Calculated properties

Calculations on Mn at the coincidence interface of Rh(111) with N-terminated wurtzite AlN(000-1) (one solute atom per 0.75 nm², matched at 4:3 surface cells, rotated by 30°, AlN strained by -0.1% and -0.1%) with RPBE (remark: the same calculation in r2SCAN missed its lab check; an idealized interface, with no sites tried inside the AlN) yield a Rice-Wang change in the work of separation per solute atom (negative if embrittling) (solute on the Rh fracture surface) of 0.33 eV. With DFT-PBEsol, we obtain for Zn at the coincidence interface of Cu(111) with Ti(0001) (one solute atom per 0.66 nm², matched at 4:3 surface cells, rotated by 30°, Ti strained by -0.6% and -0.6%) (remark: the same calculation in r2SCAN missed its lab check; an idealized interface, with no sites tried inside the Ti; the conductor would break within itself first) a Rice-Wang change in the work of separation per solute atom (negative if embrittling) (solute on the Ti fracture surface) of 0.10 eV. Calculations on interstitial O at the coincidence interface of C54 TiSi2(001) with bcc Ta(110) (1 solute atom per 1.18 nm², 6:15 surface cell match, 10.7° rotation, Ta strained by 1.6% and 0.2%, a < b < c setting) with DFT-r2SCAN (remark: this method missed its lab check; an idealized interface, with no sites tried inside the Ta; the conductor would break within itself first) yield a Rice-Wang change in the work of separation per solute atom (negative if embrittling) (solute on the TiSi2 fracture surface) of -0.47 eV and a change in the work of separation per area (solute on the TiSi2 fracture surface) of -0.06 J/m². Calculations on interstitial O at the Σ5 (210)[001] symmetric tilt grain boundary in rock-salt TiN (solute concentration at the boundary of 1 atom/0.80 nm²) with DFT-r2SCAN (remark: not checked against measurements) yield a Rice-Wang change in the work of separation per solute atom (negative if embrittling) (solute at its most stable site on either fracture surface) of -1.09 eV, a change in the work of separation per area (solute at its most stable site on either fracture surface) of -0.22 J/m² and a free-surface segregation energy from an interstitial site in bulk TiN (negative if bound) (solute at its most stable site on either fracture surface) of -6.52 eV.